Simulation summary

According to r2SCAN+rVV10, a loss peak (mostly the Si-H stretch of SiH bonded to three Si) in the infrared difference spectrum (after less before, reacting groups only, field normal to the surface, 20 cm-1 line width) of the step Si-H* + Hf(NEtMe)4 → Si-Hf(NEtMe)3* + HNEtMe on H-saturated Si(100)-2×1 (two H per dimer, one on each Si) (1.2 nm² per periodic cell) (remark: the product may have lower forms) has a vibrational frequency in the harmonic approximation of 2157 cm⁻¹.
At the rev-vdW-DF2 level, a two-layer SnSSe-on-GaSe stack in AbbA CbA order, Se-Sn-S from the bottom within SnSSe (stacking written from the bottom layer up, anion sites capitalized, lattice mismatch fully accommodated by strain) (remark: not checked against measurements) shows a dipole potential step (upper vacuum relative to lower vacuum) of -405.7 mV, a rigid-layer shear mode frequency of 15.5 cm⁻¹ and an interlayer breathing mode of rigid layers of 26.3 cm⁻¹.
According to r2SCAN on HSE06 geometries, the vacancy-B pair (V_{Al}–B_{Al}) in aluminium nitride (charge -1, spin 1, about C1 symmetry, nucleus: Al with 4 N at 1.87 to 1.93 Å, 4.72 Å from the atom with the most spin) (remark: the isotropic part lacks core polarization) has an isotropic component of the aluminum-27 hyperfine interaction of -13.1 MHz and a ²⁷Al dipolar hyperfine coupling b (A∥ = a_iso + 2b) of 0.37 MHz.
At the DFT-PBEsol level, the band of the Si-O stretch of O bonded to Hf and Si (mixed with the C-C stretch of CH3 bonded to C; the higher in wavenumber of 2 such; 2 modes per cell) at the reacting site after the step O-H* + (O)2Hf(NEtMe)2* → (O)3Hf(NEtMe)* + HNEtMe (earlier: Hf(NEtMe)4 binds at O-H and loses NEtMe as HNEtMe, then the grafted group loses NEtMe as HNEtMe to another O-H) on amorphous SiO2 with 4.1 OH per nm² (1.5 nm² cell) (remark: such values missed their lab check in r2SCAN+rVV10; one small patch, and a learned potential made the glass; the product may have lower forms) shows an intensity-weighted band center in the harmonic approximation of 1053 cm⁻¹.
At the ωB97X-D3(BJ) level, the protonolysis reaction Pt(CH₃)I(CO)₂(g) + HI(g) → PtI₂(CO)₂(g) + CH₄(g) shows an internuclear separation of the reacting Pt–C bond in the first reactant of 2.08 Å, a Mayer bond order of the reacting Pt-C bond in the first reactant of 0.87, a q_Hirshfeld(Pt) in the first reactant of 0.26 e, an internuclear distance of the reacting H–I bond in the second reactant of 1.61 Å and a Mayer bond order of the second reactant's reacting hydrogen–iodine bond of 0.99.
According to RPBE on rescaled rev-vdW-DF2 geometries, inward diffusion of N at the Ru(10-11) surface (the most weakly bound atom of an adsorbed layer of 4.5 N atoms/nm² (3 per cell), with the others left on the surface, from its most stable site on the surface to that up to 2.15 Å deep) (remark: not checked against measurements) has an energy barrier for the entire pathway, neglecting zero-point vibrational energy of 1.85 eV.
At the PBE0-D3(BJ)/SMD//B3LYP-D4 level, the aqueous cleavage of the Zn-O bond of Zn(OH)(H2O)2-OIn(OH)2(H2O) (a cluster model of an oxide of In, Ga, Zn or Sn, such as IGZO or ITO) by HF with H3O⁺ (3 further explicit waters, etchant at 1 mol/L, its parts already together, a path on which the metal first binds the new group) (remark: this method missed its lab check; includes the metal's uptake of water; the metal may hold too few waters; forms with a further bridge, which can be much lower, were left out) shows an activation free energy from the separated reactants to the first transition state (Zn–F bond formation) at 25 °C of -74.0 kJ/mol.
At the optB88-vdW on rev-vdW-DF2 geometries level, an ordered monolayer of the amine C12H27N (R-NH2 → RNH2*, R = dodecyl) on bare NiAl(110) surface (3.46 × 10¹⁴ molecules/cm², 2 per cell) (remark: this kind of calculation missed its lab check; such changes were mostly too negative; noisy by about 0.05 eV) shows an overlayer-induced change in work function ΔW of -2.50 eV.